{"compound": "hexagonal CeSeH", "space_group": "P63/mmc", "method": "WC", "density of states within about 0.2 eV of the Fermi level [states/eV per atom]": 2.070, "spin polarisation near the Fermi level [%]": 92.32, "largest spin moment on one atom [μB]": 0.880}
{"compound": "tetragonal ZnTiSc2", "space_group": "P4/mmm", "method": "PBEsol+DMFT", "largest lasting moment of a d shell in the paramagnet [μB]": 0.319, "largest instantaneous moment of a d shell [μB]": 1.718, "mass enhancement of the quasiparticles": 1.136}